Simulation summary

We ran PBEsol on Cs2Sr2STe2 (C2/m) and found that its formation energy is -1.40 eV/atom.
We ran HISS on the (11-20) surface of PtNi2Cu3 (P3m1) (6.5 Å film) (remark: doubtful: it includes the strain energy of another functional's geometry) and found that its surface energy is 1.39 J/m2.
When KMgSbBr5Cl (P1) is calculated with HSE06, the shear modulus (Hill average) is 5.58 GPa, the Young's modulus (Hill average) is 14.70 GPa, the energy of mixing from KMgSbCl6 and KMgSbBr6 in the P312 structure is 0.029 meV/atom, the Poisson's ratio (Hill average) is 0.317, the longitudinal speed of sound in a polycrystal is 2.514 km/s and the transverse speed of sound in a polycrystal is 1.303 km/s.
We ran SCAN on AlVSrS₄ (P4/nbm) and found that its computed band gap is 1.09 eV.
We ran PBEsol on the (112̄0) face of In₅NAs₃Sb (R3m) (6.3 Å film) and found that its surface energy is 0.43 J/m2.
When the (11-20) surface of Ti4AlSiN2 (P-6m2) (7.4 Å film) is calculated with LDA, the work function is 3.50 eV.
We ran HSE06 on Sn substituting for Si in HfWSi (Pnma) (1 in 8) and found that its substitution energy is 2.31 eV.
We ran r2SCAN on substitutional cobalt on the bismuth site (Co_Bi) in bismuth orthosilicate (I4̄3d) (1 in 8) and found that its net spin moment of the cell is 4 μB and its largest spin moment on one atom is 2.895 μB.
When V₂LiNaSe₃S (C2/m) is calculated with HSE06, the computed band gap is 0.70 eV.
We ran HLE17 on Cu₄AuRh (F4̄3m) and found that its density of states within about 0.4 eV of the Fermi level is 0.353 states/eV per atom.
We ran r2SCAN on the (0001) face of Mo₄Ti (R3̄m) (18.1 Å film) and found that its work function is 3.95 eV.
When substitutional iron on the iridium site (Fe_Ir) in half-Heusler IrZrAs (1 in 8) is calculated with r2SCAN+rVV10, the computed gap between filled and empty levels is 0.000 eV.
When a neutral sulfur self-interstitial (Sᵢ) in ZrHf₃S₆Se₂ (Pm) (24-atom cell) is calculated with HSE06+D3(BJ), the computed widest gap near the Fermi level is 1.464 eV and the computed gap between filled and empty levels is 1.464 eV.
When a (001)-oriented film of CuAg₂Co₂ (about 11 Å thick (on the ordered crystal's own axes)) is calculated with HSE06, the work function is 4.09 eV.
When substitutional platinum on the iridium site (Pt_Ir) in IrCs₃O₄ (I4/mmm) (1 in 4) is calculated with PBEsol (remark: doubtful), the net spin moment of the cell is 3 μB and the largest spin moment on one atom is 0.888 μB.
When Ga₂NbTa₃ (Amm2) is calculated with N12, the computed band gap is 0.00 eV.
We ran LDA on a two-dimensional crystal of Hf₃S₅Te (P31m) (4 layers) and found that its mean electron effective mass is 0.41 m_e.
When substitutional germanium on the phosphorus site (Ge_P) in In₄N₂PAs (P3m1) (1 in 4) is calculated with HSE06, the density of states within about 0.4 eV of the Fermi level is 0.117 states/eV per atom.
We ran r2SCAN on the (010) face of PdPtMo (Imm2) (9.8 Å film) and found that its work function is 4.75 eV.
When substitutional niobium on the molybdenum site (Nb_Mo) (next to 1 Mo and 7 Ta) in Mo₃Ta₄ (R3m) (1 in 12) is calculated with PBEsol, the substitution energy is 0.39 eV.
We ran r2SCAN on substitutional indium on the silver site (In_Ag) (6-fold site) in Ag₃Zr₃S₈ (R3̄m) (1 in 6) and found that its lattice constant a is 7.602 Å, its lattice constant c is 18.93 Å, its mean distance from the doped site to its 6 nearest neighbours is 2.619 Å and its change in volume per atom is 1.069 %.
We ran EAM (force field) on Cu₂Ag₂Co₃ (I4mm) and found that its shear modulus (Hill average) is 42.03 GPa, its Young's modulus (Hill average) is 114.1 GPa, its elastic constant C11 is 197.9 GPa, its elastic constant C12 is 77.98 GPa, its elastic constant C13 is 121.5 GPa and its elastic constant C33 is 158.2 GPa.
We ran HSE06 on the (100) face of USbS (P4/nmm) (4.0 Å film) and found that its net magnetic moment is 1.00 μB/atom.
We ran r2SCAN on the (111) face of caesium hexachloroosmate (Fm3̄m) (11.7 Å film) and found that its density of states within about 0.2 eV of the Fermi level is 0.572 states/eV per atom, its spin polarisation near the Fermi level is -100 % and its largest spin moment on one atom is 1.541 μB.
When substitutional gallium on the titanium site (Ga_Ti) in magnesium orthotitanate (P4₁22) (1 in 4) is calculated with r2SCAN, the net spin moment of the cell is 1 μB and the largest spin moment on one atom is 0.286 μB.
When PbHgMg₄Se₄Te₂ (Cm) is calculated with SevenNet-0 (machine-learned potential), the transverse speed of sound in a polycrystal is 1.546 km/s and the elastic Debye temperature is 164.1 K.
When a neutral Se vacancy (site 6 of 8) in HgZnSe2 (P3m1) (48-atom cell) is calculated with r2SCAN, the computed gap between filled and empty levels is 0.000 eV.
When In₅YCa₄ (P4/mmm) is calculated with r2SCAN+D3(BJ)+SOC, the density of states within about 0.2 eV of the Fermi level is 0.429 states/eV per atom.
We ran r2SCAN on substitutional cadmium on the aluminum site (Cd_Al) in AlPtTi (P6₃/mmc) (1 in 12) and found that its mean distance from the doped site to its 11 nearest neighbours is 2.809 Å and its change in volume per atom is 0.787 %.
We ran r2SCAN+rVV10 on the (101̄0) face of Mn₆Ge₂P (P6̄2m) (16.4 Å film) and found that its net magnetic moment is 2.09 μB/atom.
When substitutional palladium on the arsenic site (Pd_As) in Cu₃AsS₄ (P4̄3m) (1 in 4) is calculated with rev-vdW-DF2 (remark: doubtful: it includes the strain energy of another functional's geometry), the substitution energy is -0.02 eV.
We ran LDA on a neutral Al vacancy in AgCuAl6 (Fm-3m) (32-atom cell, from the pure elements) (remark: doubtful: it includes the strain energy of another functional's geometry) and found that its formation energy is 0.46 eV.